Computed values

Q: What does r2SCAN+rVV10 give for the (101) surface of LaNi4Si2 [I4/mcm] (12.8 Å film)?
A: The density of states within about 0.2 eV of the Fermi level is 0.625 states/eV per atom.

Q: What does HSE give for YHf2N3 [P-3m1]?
A: The density of states within about 0.2 eV of the Fermi level is 0.204 states/eV per atom.

Q: What does HSE give for the ordered WGe0.5Si1.5(010) surface [P2_1/m] (t_film = 9.1 Å) (remark: doubtful)?
A: The density of states within about 0.2 eV of the Fermi level is 0.364 states/eV per atom.

Task: estimate the GGA-PBEsol result for stannous selenide [I4/mmm].
Answer: density of states within about 0.2 eV of the Fermi level 0.132 states/eV per atom

Task: estimate the r²SCAN result for the Sr2NbO4(100) surface [I4/mmm] (t_film = 4.0 Å).
Answer: density of states within about 0.2 eV of the Fermi level 0.449 states/eV per atom

Q: What does r²SCAN give for the Zr3NbN4(11-20) surface [R-3m] (t_film = 4.8 Å)?
A: The density of states within about 0.2 eV of the Fermi level is 0.644 states/eV per atom.

Task: estimate the r²SCAN result for the SrMgPtGa2(100) surface [Imm2] (t_film = 6.5 Å).
Answer: density of states within about 0.2 eV of the Fermi level 0.567 states/eV per atom

Q: What does GGA-PBEsol give for a thin film exposing the (100) face of BaGa3Al (thickness ~11 Å, Sn replacing the outermost Al atoms) (remark: doubtful)?
A: The density of states within about 0.2 eV of the Fermi level is 0.414 states/eV per atom.

Q: What does r²SCAN give for the CuAsSe(100) surface [Pnma] (t_film = 17.4 Å)?
A: The density of states within about 0.2 eV of the Fermi level is 0.082 states/eV per atom.

Q: What does r²SCAN give for the CoAl5(10-10) surface [P-3m1] (t_film = 4.9 Å)?
A: The density of states within about 0.2 eV of the Fermi level is 0.524 states/eV per atom and the largest spin moment on one atom is 1.272 μB.

Task: estimate the r2SCAN+D3(BJ)+SOC result for the CaPtP(11-20) surface [P-6m2] (t_film = 10.0 Å) (remark: doubtful).
Answer: density of states within about 0.2 eV of the Fermi level 0.383 states/eV per atom

Q: What does r²SCAN give for the (11-20) surface of Ti4SnC2P [P-6m2] (7.9 Å film)?
A: The density of states within about 0.2 eV of the Fermi level is 0.435 states/eV per atom.